First-principles data

Q: What does DFT-HSE06 give for Y<sub>2</sub>AlTeSeBr<sub>3</sub>Cl<sub>2</sub> [C2, No. 5]?
A: The calculated E<sub>gap</sub> is 3.6 eV.

Q: What does DFT-r2SCAN give for Cs<sub>2</sub>Cd(SeO<sub>3</sub>)<sub>2</sub> [R-3m, No. 166] (temperature: 300)?
A: The c-axis κ<sub>lat</sub> at 300 K from first-principles Boltzmann transport (r²SCAN) is 0.80 W/(m K).

Q: What does DFT-HSE06 give for HgCd(CO<sub>3</sub>)<sub>2</sub> [R-3, No. 148]?
A: The calculated smallest valence-to-conduction band separation at the same k-point is 4.09 eV, the volumetric mass density is 5.99 g cm⁻³ and the formation energy ΔE<sub>cp</sub> relative to the most competing phases is -1 meV/atom.

Q: What does GW (G0W0 from r2SCAN) give for BaPbV<sub>2</sub>O<sub>7</sub> [P2<sub>1</sub>/c, No. 14] (start: r²SCAN)?
A: The calculated E<sub>gap</sub> is 5.1 eV.

Q: What does DFT-r2SCAN give for Mg<sub>11</sub>Cu<sub>2</sub>Sb<sub>8</sub>(10-1) [P-1, No. 2]?
A: The surface energy σ is 0.5 J/m^2.

Task: estimate the DFT-r2SCAN result for SrNd<sub>3</sub>Te<sub>4</sub> [R-3m, No. 166].
Answer: modulus of rigidity (G) 25 GPa and modulus of elasticity 64 GPa

Q: What does DFT-HSE06 give for Cu<sub>2</sub>Ti<sub>3</sub>Nb<sub>2</sub>O<sub>12</sub> [P2<sub>1</sub>/c, No. 14] (non-spin-polarized)?
A: The calculated E<sub>gap</sub> is 1.9 eV.

Q: What does r2SCAN+U with the gap of HSE06, with independent particles give for SmCuO<sub>3</sub> [Pnma, No. 62]?
A: The 365 nm k value of the film is 1.33 and the film refractive index at 365 nm is 2.40.